First-principles data

## La6PtSn2 in P-62m, #189, (10-10) surface, terminated by a half-occupied layer of La2Pt over La
DFT-r2SCAN results
outward relaxation of surface Pt atoms relative to the slab center: -0.77 Å

## Mg6Ge2Si in Immm, #71, (001) surface, terminated by a half-occupied layer of Mg2Si over Mg2Ge
DFT-r2SCAN results
outward relaxation of surface Mg atoms relative to the slab center: -0.12 Å
outward relaxation of surface Si atoms relative to the slab center: 0.02 Å

## Sb2F13 in P-1, (001) surface, ending in F over F
r2SCAN+rVV10 results
remark: The work function lies outside the usual range, so it may be wrong
outward relaxation of surface F atoms relative to the slab center: 0.00 Å

## BaMg5Ag2 in Immm, #71, (100) surface, terminated by BaMg5Ag2 over BaMg5Ag2
DFT-r2SCAN results
outward relaxation of surface Mg atoms relative to the slab center: -0.14 Å
outward relaxation of surface Ba atoms relative to the slab center: 0.09 Å
outward relaxation of surface Ag atoms relative to the slab center: -0.15 Å

## Co3Al2B2 in Cmmm, (110) surface, ending in half a plane of Co over Co and B
DFT-r2SCAN results
outward relaxation of surface Co atoms relative to the slab center: -0.04 Å

## Dy2AuAl6Si4 in R-3m, #166, (10-14) surface, terminated by Si over DyAl2
DFT-r2SCAN results
outward relaxation of surface Si atoms relative to the slab center: -0.06 Å

## Cr3Si-type Nb3Al, (100) surface, terminated by a half-occupied layer of Nb over Nb2Al
DFT-r2SCAN results
outward relaxation of surface Nb atoms relative to the slab center: -0.11 Å

## NaSm3SiS7 in P63, #173, (10-10) surface, terminated by a half-occupied layer of Na over S
DFT-r2SCAN results
outward relaxation of surface Na atoms relative to the slab center: 0.23 Å

## LaPt3Al2 in P6/mmm, #191, (11-21) surface, terminated by a half-occupied layer of Pt over LaPt2Al2
DFT-r2SCAN results
outward relaxation of surface Pt atoms relative to the slab center: -0.54 Å

## SrCoRuO6 in P312, (11-20) surface, ending in half a plane of O over half a plane of O and O
r2SCAN+U results
outward relaxation of surface O atoms relative to the slab center: -0.20 Å

## InTaO4 in Pnc2, #30, (010) surface, terminated by O over O
DFT-r2SCAN results
outward relaxation of surface O atoms relative to the slab center: 0.08 Å

## Rb2C6O4Br2·2H2O in P21/c, #14, (11-1) surface, terminated by Br (out of BrH) over a half-occupied layer of Rb2O2, H (out of BrH) and OH
r2SCAN+rVV10 results
outward relaxation of surface Br atoms relative to the slab center: 0.07 Å

## SrSnO3 in Imma, #74, (121) surface, terminated by 2 O over O
DFT-r2SCAN results
outward relaxation of surface O atoms relative to the slab center: -0.15 Å

## LaGeS3 in P21/c, (10-2) surface, ending in S over La
DFT-r2SCAN results
outward relaxation of surface S atoms relative to the slab center: -0.02 Å

## SrSi(AsO4)2 in C2/m, (11-2) surface, ending in O over O
DFT-r2SCAN results
outward relaxation of surface O atoms relative to the slab center: -0.18 Å

## Ba3Co(CN)3 in P63/m, #176, (10-10) surface, terminated by N over Ba
DFT-r2SCAN results
outward relaxation of surface N atoms relative to the slab center: -0.09 Å

## Fe3Co4Si in I4/mmm, #139, (101) surface, terminated by a half-occupied layer of Si over Co
DFT-r2SCAN results
outward relaxation of surface Si atoms relative to the slab center: -0.23 Å

## Lu5Ru2O12 in C2/m, #12, (11-2) surface, terminated by O over RuO4
DFT-r2SCAN results
outward relaxation of surface O atoms relative to the slab center: 0.00 Å

## In2GeS4 in Pnma, #62, (001) surface, terminated by S over S
DFT-r2SCAN results
outward relaxation of surface S atoms relative to the slab center: 0.07 Å

## α-SnSe, (011) surface, terminated by Sn over Se
r2SCAN+rVV10 results
outward relaxation of surface Sn atoms relative to the slab center: -0.52 Å

## φ-AgIn2 in I4/mcm, (110) surface, ending in half a plane of In over In
DFT-r2SCAN results
outward relaxation of surface In atoms relative to the slab center: -0.09 Å

## Cs3AlGe2O7 in C2/c, (061) surface, ending in half a plane of O over AlO (out of CsAlGe2O2), Cs, CsGe2O (out of CsAlGe2O2), half a plane of O and CsO
DFT-r2SCAN results
outward relaxation of surface O atoms relative to the slab center: 0.00 Å

## BaCu3O4 in Cmmm, #65, (001) surface, terminated by a half-occupied layer of Ba over Cu3O4
DFT-r2SCAN results
outward relaxation of surface Ba atoms relative to the slab center: -0.23 Å

## Ti2OF5 in I4/mmm, #139, (112) surface, terminated by a half-occupied layer of Ti2F2 over OF3
DFT-r2SCAN results
outward relaxation of surface Ti atoms relative to the slab center: -0.90 Å
outward relaxation of surface F atoms relative to the slab center: 0.76 Å